First-principles data

hydrogen outdiffusion at the ruthenium (0001) surface, 1.7 H atoms/nm², from its most stable site up to 2.15 Å deep to that on the surface / RPBE on rescaled rev-vdW-DF2 geometries / overall activation barrier E_a (not ZPE-corrected): 0.01 eV
Nb(110) with its terrace covered by 0.8 F per nm², etch step *NbOF + *F → NbOF2(g) (the Nb is an adatom, and takes F from the terrace), 1.23 nm² cell / RPBE//r2SCAN+rVV10 (remark: not checked against measurements; a higher saddle may lie on the way; the open-shell product is less sure) / overall energy barrier, desorption included (largest energy rise from any state to any later state): 3.01 eV
hydroxylated monoclinic HfO2(-111), with 2.3 terminal OH and 2.3 bridging OH per nm², etch step *Hf + *OH + HCl(g) + H2O(g) → *Hf-Cl + H2O(g) + H2O(g) (HCl turning OH into H2O, with H2O as the proton's relay), 1.31 nm² cell / HSE06-D3(BJ)//r2SCAN+rVV10 (remark: not checked against measurements; a better way to the gas may need less; no saddle was found; the barrier from the intact adsorbed state is unknown) / overall energy barrier, desorption included (largest energy rise from any state to any later state): 2.48 eV
inward migration of atomic boron at the (111) surface of rhodium, 1.8 B atoms/nm², from its most stable site on the surface to that up to 2.15 Å deep / rev-vdW-DF2 (remark: not checked against measurements) / overall activation barrier E_a (not ZPE-corrected): 1.30 eV / zero-point vibrational energy (ZPVE) correction to the barrier height: -0.02 eV / rate prefactor ν at 300 °C: 7.1e+12 s⁻¹
Cu(111) with its terrace covered by 4.6 Cl per nm², etch step *CuCl + *Cl → CuCl2(g) (the Cu is an adatom, and takes Cl from the terrace), 0.88 nm² cell / rev-vdW-DF2//r2SCAN+rVV10 (remark: not checked against measurements; its electronic state is in doubt; the open-shell product is less sure) / overall energy barrier, desorption included (largest energy rise from any state to any later state): 3.01 eV
O diffusion into the stepped Ir(211) surface, the most weakly bound atom of an adsorbed layer of 9.6 O atoms/nm² (7 per cell), with the others left on the surface, from its most stable site on the surface to that up to 2.15 Å deep / BEEF-vdW on rescaled rev-vdW-DF2 geometries (remark: not checked against measurements; the saddle leads to a state with another adatom moved) / overall activation barrier E_a (not ZPE-corrected): 1.75 eV
α-cristobalite SiO2(101) with single silanols (one OH per surface Si) at 4.9 per nm², reaction O-Mo(NMe2)3* → O-MoH(NMe2)2* + MeN=CH2 (β-hydride elimination; following O-H* + Mo(NMe2)4 → O-Mo(NMe2)3* + HNMe2; the grafted Mo is bonded to one O of the surface), 1.63 nm² cell / r2SCAN+rVV10 (remark: not checked against measurements; a structure isn't fully relaxed) / overall activation energy, largest rise from any state to a later one, with desorption included: 2.15 eV
Mo(110) with its terrace covered by 0.9 I per nm², etch step *Mo + *I → MoI(g) (the Mo is an adatom, and takes I from the terrace), 1.12 nm² cell / rev-vdW-DF2//r2SCAN+rVV10 (remark: not checked against measurements; the open-shell product is less sure) / overall energy barrier, desorption included (largest energy rise from any state to any later state): 6.47 eV
inward diffusion of N at the Al(111) surface, 2.0 N atoms/nm², from its most stable site on the surface to that up to 2.15 Å deep / BEEF-vdW on rescaled rev-vdW-DF2 geometries (remark: a lower route may have been missed) / overall activation barrier E_a (not ZPE-corrected): 1.21 eV
Si(111), with one F on each top Si atom, etch step (*Si)3Si• + XeF2(g) → (*Si)3SiF + XeF(g) (the dangling bond taking F from XeF2), 1.15 nm² cell / RPBE//r2SCAN+rVV10 (remark: r2SCAN+rVV10 missed its lab check on barriers; no saddle was found; semilocal DFT tends to lower or remove radicals' barriers; the barrier from the intact adsorbed state is unknown) / overall energy barrier, desorption included (largest energy rise from any state to any later state): 0.00 eV
outward diffusion of C at the Ru/Si-terminated CsCl-type RuSi(110) surface, 1.4 C atoms/nm², from its most stable site 2.15 to 4.3 Å deep to that up to 2.15 Å deep / BEEF-vdW on rescaled rev-vdW-DF2 geometries (remark: not checked against measurements) / overall activation barrier E_a (not ZPE-corrected): 1.84 eV
hydroxylated m-ZrO2(-111) with 4.5 bridging OH groups per nm², reaction O-H* + O-Zr(NMe2)3* → (O)2Zr(NMe2)2* + HNMe2 (later ligand exchange; following O-H* + Zr(NMe2)4 → O-Zr(NMe2)3* + HNMe2; the grafted Zr is bonded to two O of the surface), 1.33 nm² cell / RPBE//r2SCAN+rVV10 (remark: r2SCAN+rVV10 missed its lab check on barriers; other bonds change too) / overall activation energy, largest rise from any state to a later one, with desorption included: 0.85 eV